First-principles data

| Compound | Space group | System | Method | Remark | Result |
|---|---|---|---|---|---|
| post-reaction complex of the gas-phase ligand exchange WCl6 + Al(N(CH3)2)3 → W(N(CH3)2)Cl5 + Al(N(CH3)2)2Cl | - | singlet | ωB97X-D3(BJ) | - | Al-Cl distance (bond that the reaction forms) 2.14 Å; Al-Cl Mayer bond order (bond that the reaction forms) 1.01 |
| non-crystalline In–Ga–Zn oxide with [In]:[Ga]:[Zn] = 1:1:4 | - | O atom (bonded to 2 In and 2 Zn; to 2 In and 1 Zn without the defect; 3.46 Å from the defect) at an O vacancy with one H 3.8 Å away (charge -1; as H on metal; the missing O was bonded to 1 In, 1 Ga and 2 Zn; the metals nearest to the vacant site are Zn at 1.6 Å, In at 1.6 Å, Zn at 2.1 Å, Zn at 2.4 Å and Ga at 2.9 Å) | DFT-r2SCAN | not checked against measurements; a learned potential made the glass; it may ionize in a larger cell; metals trap two of the electrons, and in HSE06 such forms are almost never as stable as charge +1; without the cell's charged background, about 0.2 eV higher per unit of positive charge; with the core hole its sign may differ | initial-state O 1s binding-energy shift (relative to its element's mean in the defect-free film) -0.46 eV; initial-state O 1s binding-energy shift (relative to the same atom without the defect) 0.27 eV |
| cuprite Cu2O | - | Cu-site Zn adjacent to Cu-site Zn, in its lowest form at each charge | HSEsol | the supercell may bias an open shell's anisotropy; not checked against measurements | lowest principal value of the elastic dipole (positive if it expands the crystal) (charge +1, Fermi level at the valence band top) 3.5 eV; middle principal value of the elastic dipole (positive if it expands the crystal) (charge +1, Fermi level at the valence band top) 4.3 eV; highest principal value of the elastic dipole (positive if it expands the crystal) (charge +1, Fermi level at the valence band top) 5.2 eV |
| 3C-SiC | - | C-site Na, charge +2, 1 unpaired electron, Na relaxed off the site, no free-carrier scattering, 1e20 defects/cm³ | HSE06 (partly with r2SCAN force constants) + T-matrix and Boltzmann transport | the same calculation in r2SCAN missed its lab check on dopants that give free carriers; the defect's scattering is probably a little low; leaves out scattering by the defect's spin or reorientation; from a small supercell, whose images affect the defect strongly; rough, as an atom is too loosely held to be harmonic | lattice thermal conductivity at 300 K (free paths limited by boundaries to 20 nm) 27.9 W/(m K); lattice thermal conductivity at 300 K (free paths limited by boundaries to 100 nm) 56.6 W/(m K); lattice thermal conductivity at 300 K (free paths limited by boundaries to 1000 nm) 90.2 W/(m K) |
| monolayer boron phosphide on a polar monolayer of α-In2Se3-type Ga2Se3 | - | 2×2 on √3×√3 cells, rotated by 30°, the polar layer strained to fit, the polar layer's dipole away from boron phosphide, which lies on its sixfold side | rev-vdW-DF2 | not checked against measurements | valence band offset (boron phosphide's edge minus the polar layer's) 0.335 eV; valence band edge of boron phosphide relative to the vacuum below the polar layer -4.472 eV; conduction band offset (boron phosphide's edge minus the polar layer's) 0.795 eV; conduction band edge of boron phosphide relative to the vacuum below the polar layer -3.043 eV |
| amorphous GaZnO_x (Ga/Zn = 2/1) | - | O atom (bonded to 2 Ga and 1 Zn; 2.65 Å from the defect) at interstitial H (charge -1; as a hydroxyl; nearest metals Zn at 2.2 Å, Zn at 2.5 Å, Ga at 2.5 Å, Ga at 2.7 Å and Ga at 2.7 Å) | DFT-r2SCAN | not checked against measurements; a learned potential made the glass; the structure isn't a minimum in HSE06; metals trap two of the electrons; includes a lasting rearrangement of the glass; without the cell's charged background, about 0.2 eV higher per unit of positive charge; with the core hole its sign may differ | initial-state O 1s binding-energy shift (relative to its element's mean in the defect-free film) -0.04 eV; initial-state O 1s binding-energy shift (relative to the same atom without the defect) -0.06 eV |
| polar orthorhombic (Pca21) Hf0.5Zr0.5O2 with Ba on 6.25% of the cation sites and compensating vacancies on 3.12% of the O sites | - | clamped to the polar phase's (001) plane at +2% biaxial strain, in its own lowest orientation, one quasi-random Hf15Zr15Ba2O62 cell | DFT (LDA) | not checked against measurements | shortest edge of the pseudocubic cell 4.942 Å; middle edge of the pseudocubic cell 5.092 Å; longest edge of the pseudocubic cell 5.345 Å |
| cubic RuTi | Pm-3m | Ru-site Sn, rich limits set by the pure elements or spontaneous vacancies, ignoring other compounds | PBEsol on r2SCAN geometries | not checked against measurements | solution energy (Ru-rich, Sn from bulk Sn) 1.85 eV; solution energy (Ti-rich, Sn from bulk Sn) 0.34 eV |
| interstitial H near the interface of amorphous Al2O3 on monolayer MoS2 | - | 5.7 Å into the amorphous Al2O3 from interface 2, bonded to 1 O at charge +1, bonded to 2 Al at charge -1 | HSE06+D3(BJ) | one site in one model; a metastable level; this method missed its lab check | transition level above valence band of monolayer MoS2 (0/-1) 0.33 eV; transition level below conduction band of monolayer MoS2 (0/-1) 1.79 eV; transition level above valence band of amorphous Al2O3 (0/-1) 1.20 eV; transition level below conduction band of amorphous Al2O3 (0/-1) 4.24 eV |
| amorphous In-Ga-Zn oxide (In:Ga:Zn = 2:1:3) | - | Ga atom (bonded to 4 O; 3.34 Å from the defect) at an O vacancy holding one H (charge -1; as H on metal; the missing O was bonded to 1 In, 1 Ga and 1 Zn; nearest metals Zn at 1.7 Å, Ga at 1.7 Å, In at 2.3 Å, In at 2.8 Å and Zn at 3.2 Å) | HSE06 on r2SCAN geometries | such values missed their lab check; a learned potential made the glass; it may ionize in a larger cell; metals trap two of the electrons, and in HSE06 such forms are almost never as stable as charge +1 | quadrupole coupling C_Q of ⁷¹Ga 19.2 MHz |
| rock-salt MgO | - | Mg-site Ti adjacent to Mg-site Li, charge 0, spin 1/2, about Cs symmetry, nucleus: O with 1 Ti at 1.97 Å, 4 Mg at 2.08 to 2.18 Å and 1 Li at 2.24 Å, 1.97 Å from the atom with the most spin | PBEsol on HSE06 geometries | - | isotropic ¹⁷O hyperfine coupling a 2.31 MHz; axial ¹⁷O hyperfine coupling b (A∥ = a + 2b) -0.58 MHz; quadrupole coupling eQVzz/h of ¹⁷O 0.52 MHz; net spin on the atom (in its Voronoi cell) -0.008 electrons |
| GeS2 glass | - | reaction Ge-S + H2 → Ge-H + H-S of one molecule with one Ge-S bond, at one 2.14 Å bond picked for a low product, with the attacked Ge bonded to 3 S, and the leaving S to 2 Ge at an angle of 104° to the bond | transition-state theory on r2SCAN+rVV10 | not checked against measurements; a learned potential made the glass; the attacked bond doesn't fully break; no tunnelling or back reaction | log10 of the prefactor in s⁻¹ (including the zero-point term, 900 °C) 8.9 |